When In2PN in P-4m2 is calculated with AM05, the ΔE_mix vs. F-43m InP and F-43m InN is 142.6 meV/atom.